Task: estimate the a mean-field microkinetic model on r2SCAN+rVV10//rev-vdW-DF2 (worse than guessing on published processes) result for thermal ALD of Ir on Ir(111) from Ir(CH2CHCH2)3, then H2O (doses: 10 Pa for 2 s then 100 Pa for 10 s, with 5 s purges) (remark: this model missed its lab check; the precursor already loosens a ligand as it lands; the model has no sink for the precursor's carbon, so any that stays limits growth; unlimited, CVD-like growth from an endless supply of gas, with solid C favoured).
Answer: net Ir growth per cycle (400 °C) 3.7 atoms/nm²